DFT results

We ran transition-state theory on ωB97M-V//r2SCAN+rVV10 on FC6H4NH2 adsorbed on methylated a-SiO2 slab modeling SiOCH, bearing 2.8 Si-CH3 groups and 1.4 OH groups per nm² (1.45 nm² cell, gas at 10 Pa) (remark: not checked against measurements; one patch of a glass that a learned potential made; the slab may have a lower form) and found that its log10(θ) at adsorption-desorption equilibrium for the intact molecule, 250 °C, reactions ignored is -4.9.